DFT results

Within PBEsol, TiMnPt2 [P4/mmm] is found to have a mean atomic volume of 14.2 Å3/atom.